SrAgZnAl2 (space group Imm2) by PBEsol => lowest optical phonon at the zone centre (negative if imaginary) 72.24 cm⁻¹, electron-phonon coupling constant λ 0.499, electrons' mean free path at 300 K 6.602 nm
orthorhombic Ge₃S₂Se (space group Cmcm) by PBEsol => lowest optical phonon at the zone centre (negative if imaginary) -97.23 cm⁻¹